Ta2O5 (space group Cm), samarium on the tantalum site, at (0.48, 0, 0.45), Wyckoff 2a; r2SCAN with HSE06 band edges; N_unpaired (excluding 4f, q = +2): 0.00; N_unpaired (excluding 4f, q = -1): 1; N_unpaired (excluding 4f, q = -2): 0.00
La6WO12 (space group R-3), gadolinium on the lanthanum site; r2SCAN with HSE06 band edges (remark: further charges may be stable); N_unpaired (excluding 4f, q = +2): 0.00; N_unpaired (excluding 4f, q = +1): 1; N_unpaired (excluding 4f, q = 0): 0.00
ZrOS (space group P213), erbium on the zirconium site; r2SCAN with HSE06 band edges (remark: further charges may be stable); N_unpaired (excluding 4f, q = 0): 1; N_unpaired (excluding 4f, q = -1): 0.00
β-Ca3Al2N4, terbium on the calcium site, on the 4e position, fractional coordinates 0, 0.1, 0.25; r2SCAN with HSE06 band edges (remark: further charges may be stable); N_unpaired (excluding 4f, q = +1): 0.00; N_unpaired (excluding 4f, q = 0): 1